First-principles data

We ran DD-r2SCAN on a complex of iron in an interstitial position and substitutional gallium in Si-I (ground-state configuration in each charge state) and found that its relaxation volume (charge +1, Fermi level at the valence band top) is 8.4 Å³, its relaxation volume (charge +1, Fermi level at the conduction band bottom) is 5.7 Å³, its slope of the formation energy with tensile biaxial strain in the (001) plane (charge +1, Fermi level at the valence band top, minimum over orientations) is -67 meV/%, its slope of the formation energy with tensile biaxial strain in the (001) plane (charge +1, Fermi level at the valence band top, maximum over orientations) is -63 meV/%, its slope of the formation energy with tensile strain under uniaxial stress along [110] (charge +1, Fermi level at the valence band top, minimum over orientations) is -42 meV/% and its slope of the formation energy with tensile strain under uniaxial stress along [110] (charge +1, Fermi level at the valence band top, maximum over orientations) is -17 meV/%.
When a complex of fluorine at the oxygen position and calcium at the aluminum position in corundum (Al2O3) (ground-state configuration in each charge state) is calculated with r²SCAN (remark: not checked against measurements), the relaxation volume (charge -2, Fermi level at the valence band top) is 17.9 Å³, the relaxation volume (charge -2, Fermi level at the conduction band bottom) is 2.0 Å³, the slope of the formation energy with tensile biaxial strain in the (001) plane (charge -2, Fermi level at the valence band top) is -742 meV/%, the slope of the formation energy with tensile strain under uniaxial stress along [100] (charge -2, Fermi level at the valence band top, minimum over orientations) is -289 meV/% and the slope of the formation energy with tensile strain under uniaxial stress along [100] (charge -2, Fermi level at the valence band top, maximum over orientations) is -243 meV/%.
We ran r²SCAN on Hf on Y's site next to a vacancy of O in cubic Y2O3 (space group Ia-3) (in its lowest form at each charge) (remark: not checked against measurements) and found that its relaxation volume (charge +1, Fermi level at the valence band top) is -6.5 Å³, its relaxation volume (charge +1, Fermi level at the conduction band bottom) is -2.1 Å³, its slope of the formation energy with tensile biaxial strain in the (001) plane (charge +1, Fermi level at the valence band top, minimum over orientations) is 55 meV/%, its slope of the formation energy with tensile biaxial strain in the (001) plane (charge +1, Fermi level at the valence band top, maximum over orientations) is 66 meV/%, its slope of the formation energy with tensile strain under uniaxial stress along [110] (charge +1, Fermi level at the valence band top, minimum over orientations) is 1 meV/% and its slope of the formation energy with tensile strain under uniaxial stress along [110] (charge +1, Fermi level at the valence band top, maximum over orientations) is 43 meV/%.
We ran r²SCAN on a complex of a gallium vacancy and silicon at the gallium position in wurtzite GaN (ground-state configuration in each charge state) (remark: not checked against measurements) and found that its relaxation volume (charge -2, Fermi level at the valence band top) is -2.8 Å³, its relaxation volume (charge -2, Fermi level at the conduction band bottom) is -14.2 Å³, its slope of the formation energy with tensile biaxial strain in the (001) plane (charge -2, Fermi level at the valence band top) is 75 meV/%, its slope of the formation energy with tensile strain under uniaxial stress along [100] (charge -2, Fermi level at the valence band top, minimum over orientations) is 1 meV/% and its slope of the formation energy with tensile strain under uniaxial stress along [100] (charge -2, Fermi level at the valence band top, maximum over orientations) is 39 meV/%.
When interstitial Zn in HfSiO4 (space group I41/amd) (in the lowest form on its migration path) is calculated with HSE06 (remark: not checked against measurements), the relaxation volume (charge 0) is 13.0 Å³.
When Ir on Ga's site in β-Ga2O3 (space group C2/m) (in its lowest form at each charge) is calculated with r²SCAN (remark: not checked against measurements), the relaxation volume (charge +1, Fermi level at the valence band top) is 2.9 Å³ and the relaxation volume (charge +1, Fermi level at the conduction band bottom) is 10.1 Å³.
We ran r²SCAN on a complex of magnesium at the silicon position and beryllium at the silicon position in 4H-SiC (space group #186) (ground-state configuration in each charge state) (remark: not checked against measurements) and found that its relaxation volume (charge 0) is 5.8 Å³, its slope of the formation energy with tensile biaxial strain in the (001) plane (charge 0) is -112 meV/%, its slope of the formation energy with tensile strain under uniaxial stress along [100] (charge 0, minimum over orientations) is -87 meV/% and its slope of the formation energy with tensile strain under uniaxial stress along [100] (charge 0, maximum over orientations) is 13 meV/%.
When a complex of fluorine at the oxygen position and aluminum at the silicon position in low quartz (SiO2) (ground-state configuration in each charge state) is calculated with r²SCAN (remark: the pair may not be bound; not checked against measurements), the relaxation volume (charge -2, Fermi level at the valence band top) is 10.4 Å³, the relaxation volume (charge -2, Fermi level at the conduction band bottom) is -19.5 Å³, the slope of the formation energy with tensile biaxial strain in the (001) plane (charge -2, Fermi level at the valence band top) is -52 meV/%, the slope of the formation energy with tensile strain under uniaxial stress along [100] (charge -2, Fermi level at the valence band top, minimum over orientations) is -46 meV/% and the slope of the formation energy with tensile strain under uniaxial stress along [100] (charge -2, Fermi level at the valence band top, maximum over orientations) is -1 meV/%.
When O trapped at a vacancy of C in VC (space group Fm-3m) (O next to 6 V) is calculated with r²SCAN (remark: run without spin, though r2SCAN would give the crystal moments; rough, from a coarse k-mesh), the relaxation volume is 1.1 Å³.
We ran DD-r2SCAN on a complex of hydrogen in an interstitial position and aluminum at the silicon position in Si2N2O (space group #36) (ground-state configuration in each charge state) (remark: not checked against measurements) and found that its relaxation volume (charge +1, Fermi level at the valence band top) is 2.1 Å³ and its relaxation volume (charge +1, Fermi level at the conduction band bottom) is 12.3 Å³.